At the PBEsol level, cubic TaW2Nb (space group F-43m) shows a calculated band gap of 0.00 eV.

At the HSE06 level, tetragonal Li2TaAsO6 (space group P4/m) shows a calculated band gap of 2.02 eV.

According to r2SCAN, tetragonal Sr2ScNbO6 (space group P4/mmm) has a calculated band gap of 1.11 eV.

At the r2SCAN level, monoclinic Si11C (space group Pm) (biaxial ε_∥ = -0.5%, (001) plane) shows a calculated band gap of 0.00 eV.